Computed values

the reaction CH2C(O)CHC(O)O* + O* → CHC(O)CHC(O)O* + OH* on Rh(100) | RPBE//rev-vdW-DF2 | energy barrier measured from the isolated adsorbed reactants 1.37 eV